## Be2PH in R-3m
HSE06 results
computed VBM–CBM gap: 2.38 eV

## LiCu2IO6 in C2/m
r2SCAN results
computed VBM–CBM gap: 1.28 eV

## K2NaAlH5 in Pmm2
HSE06 results
computed VBM–CBM gap: 0.69 eV

## CdFe<sub>2</sub>Se<sub>4</sub> in I-4, tetragonal
r2SCAN+rVV10 results
computed VBM–CBM gap: 0.81 eV

## RbInH<sub>2</sub> in Cmcm, orthorhombic
HSE06 results
computed VBM–CBM gap: 1.49 eV

## Tl<sub>3</sub>Ge<sub>2</sub>F<sub>11</sub> in P-1, triclinic
HSE06 results
computed VBM–CBM gap: 5.81 eV

## Na2HfF6 in P-62m
HSE06 results
computed VBM–CBM gap: 9.78 eV

## Pd2SbSe3 in P21
r2SCAN results
computed VBM–CBM gap: 0.00 eV

## RbMoNS<sub>2</sub> in Cmcm, orthorhombic
HSE06 results
computed VBM–CBM gap: 1.30 eV

## Rb<sub>2</sub>Ga<sub>2</sub>SeS<sub>3</sub> in Cm, monoclinic
HSE06 results
computed VBM–CBM gap: 3.94 eV

## CsRbPa<sub>2</sub>S<sub>6</sub> in P2<sub>1</sub>/m, monoclinic
HSE06 results
computed VBM–CBM gap: 2.74 eV

## SmCrTeO<sub>6</sub> in P-31c, trigonal
HSE06 results
remark: 4f levels left out
computed VBM–CBM gap: 4.58 eV

## CsLiIn in I-42m, tetragonal
HSE06 results
computed VBM–CBM gap: 0.72 eV

## Pd<sub>2</sub>Cu<sub>5</sub>Sn in P4/mmm, tetragonal
r2SCAN results
computed VBM–CBM gap: 0.00 eV

## SbAs<sub>3</sub>S<sub>6</sub> in P1, triclinic
HSE06 results
computed VBM–CBM gap: 2.56 eV

## Li3N in Fm-3m
HSE06 results
computed VBM–CBM gap: 4.99 eV
experiment: Li3N (P6/mmm): band gap = 2.2 eV (300 K)

## CdReF<sub>6</sub> in R-3, rhombohedral
r2SCAN results
computed VBM–CBM gap: 2.51 eV

## CsTaO3 in Pm-3m
HSE06 results
computed VBM–CBM gap: 3.12 eV

## LiZnHB<sub>2</sub>O<sub>5</sub> in P1, triclinic
HSE06 results
computed VBM–CBM gap: 5.91 eV

## NaAgF4 in I4/mcm
G0W0 with spin-orbit coupling results
computed VBM–CBM gap: 5.13 eV

## MgVO<sub>2</sub> in R-3m, rhombohedral
HSE06 results
computed VBM–CBM gap: 3.17 eV

## Mg4TeSe3 in P63mc
r2SCANh results
computed VBM–CBM gap: 3.66 eV

## Cs<sub>2</sub>PtO<sub>2</sub> in I4/mmm, tetragonal
r2SCAN+rVV10 results
computed VBM–CBM gap: 1.60 eV

## Rb<sub>2</sub>MgSbI in P4/nmm, tetragonal, start: r²SCAN
GW (G0W0 from r2SCAN) results
computed VBM–CBM gap: 2.14 eV

## CsRbO in Pnma, orthorhombic
r2SCAN results
computed VBM–CBM gap: 0.96 eV

## Gd<sub>2</sub>Pd<sub>3</sub>Pt<sub>3</sub> in Im-3m, cubic
r2SCAN results
computed VBM–CBM gap: 0.00 eV

## K<sub>3</sub>CoO<sub>4</sub> in I-42m, tetragonal
r2SCAN+U results
computed VBM–CBM gap: 1.38 eV

## alpha-CdSO4 in Pmn21
HSE06 results
computed VBM–CBM gap: 5.33 eV

## Ag<sub>3</sub>WO<sub>3</sub>F<sub>3</sub> in R3, rhombohedral
HSE06 results
computed VBM–CBM gap: 3.20 eV

## B₂S₄Zn in I4̄
PBE results
computed VBM–CBM gap: 2.89 eV

## V<sub>6</sub>O<sub>13</sub> in C2/m, monoclinic
PBE results
computed VBM–CBM gap: 0.00 eV
experiment: V6O13 (phase not stated): band gap = 0.12 eV (100 K, insulating phase, approximate, angle-integrated photoemission gap, soft X-ray photoemission)

## K2La2USe5 in R-3m
r2SCAN results
computed VBM–CBM gap: 0.00 eV